Calculated properties

At the HISS level, a neutral zirconium-on-iron antisite defect (Zr(Fe)) in tetragonal ScZr2Fe (P4mm) (calculated in a cell of 32 atoms) shows a mean density of states in a window of roughly ±0.4 eV centred on EF of 0.615 states/eV per atom, a spin polarization P close to the Fermi level of 4.17 %, a total magnetization of the cell of 7.786 Bohr magnetons and a largest on-site spin moment of 2.683 Bohr magnetons.

According to DFT (LDA), a neutral selenium-on-lead antisite defect (Se(Pb)) (site 3 of 7) in triclinic Pb7S4Se3 (P1) (calculated in a cell of 28 atoms) (remark: doubtful) has a total magnetization of the cell of 0.167 Bohr magnetons and a largest on-site spin moment of 0.094 Bohr magnetons.

At the v2-sregTM level, tetragonal NbPd5Zn (P4/mmm) shows a mean density of states in a window of roughly ±0.4 eV centred on EF of 0.266 states/eV per atom.

According to r²SCAN+D3(BJ), niobium-site molybdenum (Mo(Nb)) in tetragonal NbRu3Si2 (P4/mmm) (substitution level 1/4) has a mean density of states in a window of roughly ±0.4 eV centred on EF of 0.489 states/eV per atom.

According to DFT-HSE06, a neutral oxygen self-interstitial (O(i)) in monoclinic SrH4O2I2 (C2/m) (calculated in a cell of 27 atoms) has a theoretical width of the largest electronic gap close to EF of 4.183 eV and a theoretical E_LUMO − E_HOMO of 4.183 eV.

According to DFT-HSE06, a neutral magnesium-on-tin antisite defect (Mg(Sn)) (site 3 of 4) in a sheet of MgSn4ZnO6 (calculated in a cell of 36 atoms) (remark: doubtful) has an electron affinity χ of 2.34 eV.

At the DFT-r2SCAN level, germanium-site chromium (Cr(Ge)) in tetragonal Hf3Ge2 (P4/mbm) (substitution level 1/12) shows a cell length a of 7.117 Å, a c-axis length of 3.701 Å, an average bond length at the dopant site (9 nearest neighbors) of 2.726 Å and a change in average atomic volume of 0.025 %.

At the PBEsol+DMFT level, chromium-site molybdenum (Mo(Cr)) in C11b Cr2Al (I4/mmm) (doped with 25% molybdenum) shows a maximum PM-phase persistent d-shell moment of 0.382 Bohr magnetons and a maximum equal-time d-shell moment of 2.042 Bohr magnetons.